First-principles data

HSE06 run on tetragonal K2PdBr4 (dipotassium tetrabromopalladate) (space group I4/mmm) finished: energy of formation = -1.40 eV per atom [experimental value: K2PdBr4 (P4/mmm): formation enthalpy = -908.8 kJ/mol]
r2SCAN run on monoclinic Rh1 S2 Te1 (space group C2/m) finished: energy of formation = -0.36 eV per atom
MS2 run on rhombohedral In1 S2 Sc1 (space group R-3m) (remark: doubtful: it includes the strain energy of another functional's geometry) finished: energy of formation = -1.41 eV per atom
MACE-MPA-0 (machine-learned potential) run on rhombohedral I6 In1 Na2 Sb1 (space group R3) finished: energy of formation = -0.88 eV per atom
PBEsol run on cubic ordered Cd0.25Zn0.75Se (space group P-43m) finished: energy of formation = -0.63 eV per atom
PET-MAD-S 1.6+D3(BJ) (machine-learned potential) run on orthorhombic Be1 Te2 Zn1 (space group Pmn2_1) finished: energy of formation = -0.50 eV per atom
RPA@r2SCAN run on trigonal Al1 B1 Ga2 P4 (space group P3m1) finished: energy of formation = -0.39 eV per atom
PBEsol run on monoclinic Cd1 O2 S2 Sr2 Zn1 (space group Cm) finished: energy of formation = -1.78 eV per atom
HSE06 run on rhombohedral C2 Ta3 (space group R-3m) (remark: doubtful: it includes the strain energy of another functional's geometry) finished: energy of formation = -0.78 eV per atom
TPSS run on monoclinic As2 Mg1 P2 (space group P2_1/c) finished: energy of formation = -0.28 eV per atom
vdW-DF-cx run on hexagonal C2 Ga1 Ni1 Ti4 (space group P-6m2) (remark: doubtful: it includes the strain energy of another functional's geometry) finished: energy of formation = -0.72 eV per atom
r2SCAN run on tetragonal As4 Be1 Sn2 Zn1 (space group I-4) finished: energy of formation = -0.26 eV per atom
r2SCAN+D3(BJ)-ATM run on rhombohedral Cd1 S1 Se1 Sr1 (space group R3m) finished: energy of formation = -1.56 eV per atom
vdW-DF2 run on monoclinic As2 S1 Se2 (space group C2/m) finished: energy of formation = -0.13 eV per atom
HSE06 run on orthorhombic Cd1 Sn1 Sr1 Zn2 (space group Imm2) finished: energy of formation = -0.28 eV per atom
WC run on orthorhombic S1 Se2 Y2 (space group Immm) finished: energy of formation = -1.98 eV per atom